First-principles data

amorphous In-Ga-O with In:Ga = 1:2, O atom (neighbours Ga at 1.80 Å (which has 4 O), Ga at 1.98 Å (5 O), In at 2.29 Å (6 O); 2.59 Å from the defect) at an O vacancy holding one H (charge +1; as H on metal; the missing O was bonded to 1 In and 3 Ga; nearest metals Ga at 1.9 Å, Ga at 1.9 Å, Ga at 2.4 Å, In at 2.7 Å and Ga at 3.2 Å)
functional: HSE06 on r2SCAN geometries
remark: such values missed their lab check; a learned potential made the glass
oxygen-17 quadrupolar coupling C_Q: -4.04 MHz
asymmetry parameter of the nuclear quadrupole interaction: 0.61

a-In–Ga–Zn–O with cation ratio In:Ga:Zn = 3:1:1, O atom (bonded to 2 In, 1 Ga and 1 Zn; 2.54 Å from the defect) at an O vacancy with one H 2.2 Å away (charge -1; as H on metal; the missing O was bonded to 2 In and 1 Zn; the metals nearest to the vacant site are In at 1.6 Å, Zn at 1.7 Å, In at 2.4 Å, Ga at 3.3 Å and In at 3.5 Å)
functional: HSE06 on r2SCAN geometries
remark: such values missed their lab check; a learned potential made the glass; it may ionize in a larger cell; metals trap two of the electrons, and in HSE06 such forms are almost never as stable as charge +1
oxygen-17 quadrupolar coupling C_Q: -3.45 MHz

amorphous Ga-Zn-O with Ga:Zn = 5:1, O atom (bonded to 2 Ga and 1 Zn at 1.82 to 2.07 Å), defect-free, quenched sample 8
functional: LAK on r2SCAN geometries
remark: such values missed their lab check; a learned potential made the glass; the sign means little, as η is near 1
oxygen-17 quadrupolar coupling C_Q: 4.11 MHz

amorphous In-Ga-Zn oxide (In:Ga:Zn = 1:3:6), O atom (bonded to 2 Ga and 1 Zn; 2.66 Å from the defect) at interstitial H (charge -1; as a hydroxyl; nearest metals Ga at 2.5 Å, Zn at 2.7 Å, Ga at 2.8 Å, Zn at 2.9 Å and In at 2.9 Å)
functional: r²SCAN
remark: such values missed their lab check; a learned potential made the glass; metals trap two of the electrons, and in HSE06 such forms are almost never as stable as charge +1; includes a lasting rearrangement of the glass
oxygen-17 quadrupolar coupling C_Q: 6.52 MHz
asymmetry parameter of the nuclear quadrupole interaction: 0.32

amorphous In-Zn-O with In:Zn = 1:1, O atom (bonded to 1 In and 2 Zn; 3.74 Å from the defect) at an O vacancy (charge 0; the missing O was bonded to 1 In and 2 Zn; nearest metals Zn at 1.4 Å, Zn at 1.7 Å, In at 1.9 Å, Zn at 3.4 Å and Zn at 3.5 Å)
functional: r²SCAN
remark: such values missed their lab check; a learned potential made the glass
oxygen-17 quadrupolar coupling C_Q: 4.83 MHz
asymmetry parameter of the nuclear quadrupole interaction: 0.21

amorphous Ga-Zn-O with Ga:Zn = 2:1, O atom (bonded to 1 Ga and 2 Zn; to 1 Ga and 3 Zn without the defect; 2.82 Å from the defect) at an O vacancy (charge 0; the missing O was bonded to 2 Ga and 1 Zn; nearest metals Zn at 1.5 Å, Ga at 1.6 Å, Ga at 1.8 Å, Ga at 3.1 Å and Ga at 3.3 Å)
functional: LAK on r2SCAN geometries
remark: such values missed their lab check; a learned potential made the glass
oxygen-17 quadrupolar coupling C_Q: 4.00 MHz

amorphous In-Zn oxide (In:Zn = 5:1), O atom (bonded to 3 In; 3.32 Å from the defect) at interstitial H (charge -1; as H on metal; nearest metals In at 1.9 Å, In at 2.0 Å, Zn at 2.7 Å, In at 3.2 Å and In at 3.4 Å)
functional: LAK on r2SCAN geometries
remark: such values missed their lab check; a learned potential made the glass; usually not the lowest form at this charge
oxygen-17 quadrupolar coupling C_Q: 5.51 MHz

a-In–Ga–Zn–O with cation ratio In:Ga:Zn = 1:4:1, O atom (bonded to 1 In and 2 Ga at 1.82 to 2.18 Å), defect-free, quenched sample 8
functional: LAK on r2SCAN geometries
remark: such values missed their lab check; a learned potential made the glass
oxygen-17 quadrupolar coupling C_Q: 4.88 MHz